DFT results

With LDA, we obtain for Ge2Ga2Se5 (P-3m1) a lowest zone-center optical phonon frequency (negative if imaginary) of -59.28 cm⁻¹.